DFT results

When La2Cu2PbSn [P-6m2] (+0.8% biaxial strain in the (0001) plane) is calculated with DFT (r2SCAN), the perpendicular strain ε⊥ along the (0001) normal is -0.800 %.

When Ti2CrAg [P4/mmm] is calculated with DFT (PBEsol), the bulk modulus K is 140 GPa.

When monoclinic Li2 Pb1 S2 Se2 Sn1 [No. 3] (P2 order with 44% unlike pairs) is calculated with hybrid DFT (HSE06), the volumetric mass density is 4.849 g/cc, the average nearest-neighbor distance is 2.507 Å, the lattice parameter a is 6.814 Å, the unit cell dimension b is 6.873 Å, the c-axis length is 8.217 Å and the ∠(a, c) of the conventional cell is 90.25 °.

We ran DFT-LDA on Fe2WCSn [P4/mmm] (remark: doubtful) and found that its average volume per atom is 12 Å³/atom.